DFT results

1. Au2Al, (001) slab, ≈11 Å thick, Au → Zn substitution at the outermost Au sites: WC E_vac − EF 4.05 eV
2. TiTa5W6 in Immm, (0 0 1) facet, thickness t = 6.8 Å: r²SCAN+SOC E_vac − EF 4.92 eV
3. MgCuAs in P63mc, (10-10) surface, 10.6 Å film: vdW-DF (remark: doubtful) E_vac − EF 4.44 eV
4. Nb3W4Mo in P4mm, (1 1 0) facet, thickness t = 9.0 Å: DFT (r2SCAN) E_vac − EF 4.62 eV
5. chromium gallium carbide in R3m, (11-20) facet, thickness t = 4.2 Å: DFT (r2SCAN) (remark: doubtful) E_vac − EF 4.25 eV
6. ZrNiB4 in Cmmm, (1 1 0) facet, thickness t = 11.2 Å: DFT (r2SCAN) E_vac − EF 5.30 eV
7. TiCoAl in I4mm, (1 0 0) facet, thickness t = 7.0 Å: HISS E_vac − EF 3.90 eV
8. PtB in I4/mmm, (100) surface, 3.8 Å film: hybrid DFT (HSE06) E_vac − EF 5.03 eV